Formula  Space group  Method  Result
KBrO3  R3m, no. 160  DFT (r2SCAN)  stiffness matrix element C11 49.3 GPa; stiffness matrix element C12 14.7 GPa; stiffness matrix element C13 15.5 GPa; stiffness matrix element C33 23.7 GPa; stiffness matrix element C44 17.8 GPa; stiffness matrix element C14 0.3 GPa
Ga2TeSe2  I41md, no. 109  r²SCAN+rVV10 and r²SCAN  stiffness matrix element C11 63.5 GPa; stiffness matrix element C12 14.2 GPa; stiffness matrix element C13 12.9 GPa; stiffness matrix element C33 48.2 GPa; stiffness matrix element C44 21.5 GPa; stiffness matrix element C66 13.3 GPa
YScV2O8  I-4m2  DFT (r2SCAN)  stiffness matrix element C11 259 GPa; stiffness matrix element C12 64.1 GPa; stiffness matrix element C13 97.6 GPa; stiffness matrix element C33 322 GPa; stiffness matrix element C44 44.9 GPa; stiffness matrix element C66 24.6 GPa
CdZnSe2  Pmn21, no. 31  r²SCAN+rVV10 and r²SCAN  stiffness matrix element C44 17.7 GPa; stiffness matrix element C55 16.7 GPa; stiffness matrix element C66 19.0 GPa
GaAlP2  R3m, no. 160  DFT (r2SCAN)  stiffness matrix element C11 172 GPa; stiffness matrix element C12 53.3 GPa; stiffness matrix element C13 42.7 GPa; stiffness matrix element C33 182 GPa; stiffness matrix element C44 47.9 GPa; stiffness matrix element C14 -14.8 GPa
BaSr2As4  Fdd2  r²SCAN+rVV10 and r²SCAN  stiffness matrix element C44 21.7 GPa; stiffness matrix element C55 20.3 GPa; stiffness matrix element C66 27.8 GPa
Cd5(BO3)3F  Cm  DFT (r2SCAN)  stiffness matrix element C11 177 GPa; stiffness matrix element C12 80.1 GPa; stiffness matrix element C13 103 GPa; stiffness matrix element C22 148 GPa; stiffness matrix element C23 84.9 GPa; stiffness matrix element C33 162 GPa
Ti2Ni2InBi  I-42d, no. 122  DFT (r2SCAN)  stiffness matrix element C11 222 GPa; stiffness matrix element C12 77.8 GPa; stiffness matrix element C13 76.9 GPa; stiffness matrix element C33 215 GPa; stiffness matrix element C44 59.4 GPa; stiffness matrix element C66 59.7 GPa